Simulation summary

DFT (PBEsol) gives VMn2Al5 (I4/mmm) a net magnetic moment μ of 0.5 μ_B/atom.